With PET-MAD-S 1.6 (machine-learned potential), we obtain for ordered Ta2.5Nb1.5Pt in #38 a transverse wave speed c_T in a polycrystalline solid of 1.923 km/s and a θ_D^el of 248.2 K.
With PET-MAD-S 1.6 (machine-learned potential), we obtain for ordered CsMg0.5Cd0.5As0.5P0.5 in #24 a transverse wave speed c_T in a polycrystalline solid of 1.898 km/s and a θ_D^el of 200.0 K.
With DFT (PBEsol), we obtain for Al4TiGeO10 in Amm2 a transverse wave speed c_T in a polycrystalline solid of 4.980 km/s and a θ_D^el of 765.8 K.
Calculations on BaSrCdSb2 in #8 with SevenNet-0 (machine-learned potential) (remark: doubtful: it relaxed to a cell whose proportions differ from the given one's by over 8%) yield a transverse wave speed c_T in a polycrystalline solid of 1.340 km/s and a θ_D^el of 133.6 K.
Calculations on LaCoCd5 in P4/mmm with DFT (PBEsol) yield a transverse wave speed c_T in a polycrystalline solid of 1.484 km/s and a θ_D^el of 176.4 K.
Calculations on MgSiAsP in #24 with DFT (PBEsol) yield a transverse wave speed c_T in a polycrystalline solid of 3.129 km/s and a θ_D^el of 372.3 K.
Calculations on ZnN6 in C2 with DFT (PBEsol) yield a transverse wave speed c_T in a polycrystalline solid of 1.720 km/s and a θ_D^el of 236.8 K.
Calculations on LaHgHfAs3 in #11 with DFT (PBEsol) yield a transverse wave speed c_T in a polycrystalline solid of 2.050 km/s and a θ_D^el of 241.6 K.
With DFT (PBEsol), we obtain for LiRuBi2O6 in #146 (remark: not the ground state) a transverse wave speed c_T in a polycrystalline solid of 2.108 km/s and a θ_D^el of 302.8 K.
Calculations on Cr5MoSi2 in #115 with MACE-MPA-0 (machine-learned potential) yield a transverse wave speed c_T in a polycrystalline solid of 4.310 km/s and a θ_D^el of 624.8 K.
Calculations on CoNi5 in P4/mmm with DFT (PBEsol) yield a transverse wave speed c_T in a polycrystalline solid of 3.509 km/s and a θ_D^el of 534.2 K.
Calculations on ordered Sr0.25Ca0.75Sb2 in #8 with PET-OMat-S (machine-learned potential) yield a transverse wave speed c_T in a polycrystalline solid of 1.804 km/s and a θ_D^el of 192.1 K.
With PET-OMat-S (machine-learned potential), we obtain for ordered CuGa0.5Al0.5Se1.5S0.5 in #1 a transverse wave speed c_T in a polycrystalline solid of 2.485 km/s and a θ_D^el of 297.7 K.
Calculations on Pd2Al3Sn in #224 with r2SCAN meta-GGA yield a transverse wave speed c_T in a polycrystalline solid of 2.558 km/s and a θ_D^el of 324.3 K.
With PET-OMAD-S (machine-learned potential), we obtain for Y3InAg2 in #164 a transverse wave speed c_T in a polycrystalline solid of 1.871 km/s and a θ_D^el of 217.1 K.
With MACE-MPA-0+D3(BJ) (machine-learned potential), we obtain for Cd2SiGeN4 in I-4 a transverse wave speed c_T in a polycrystalline solid of 3.180 km/s and a θ_D^el of 457.1 K.